Simulation summary

crystal  space group  theory  electronic permittivity by r2SCAN
rubidium peroxide  Immm, no. 71  DFT (r2SCAN)  2.59